First-principles data

4H-carborundum, magnesium replacing silicon next to a silicon antisite on the carbon site, Si at the h site, C at the k site, total moment 2 μB for q = +2 and 1 μB for q = +1, metastable geometry for q = +2 / r2SCAN + one-dimensional multiphonon theory with HSE06 coupling (remark: it has rearranged away from the named sites; one charge is never the lowest (negative U); depends on where the coupling is taken; such values missed their lab check badly, and real capture can be far faster) / direct nonradiative multiphonon hole capture cross section at room temperature, initial charge state +1 1.9e-17 cm²
wurtzite gallium mononitride, aluminum replacing gallium next to lithium replacing gallium, spin state with total moment 3 μB for defect charge +1 and 2 μB for defect charge 0 / HISS + one-dimensional multiphonon theory with HSE06 coupling (remark: the same atoms are lower as another defect; the spin is unsure; such values missed their lab check badly, and real capture can be far faster) / direct nonradiative multiphonon hole capture cross section at room temperature, initial charge state 0 5.7e-15 cm²